Computed values

Within DFT (r2SCAN), Hf1 Mg1 Pt1 Rh1 (space group F-43m, #216) is found to have a hafnium 5d occupation number per atom of 3.0, a barycentre of the filled part of the Hf 5d band referenced to the Fermi energy of -3.40 eV, a rhodium 4d occupation number per atom of 8.5, a barycentre of the filled part of the Rh 4d band referenced to the Fermi energy of -2.79 eV, a platinum 5d occupation number per atom of 9.0 and a barycentre of the filled part of the Pt 5d band referenced to the Fermi energy of -4.26 eV.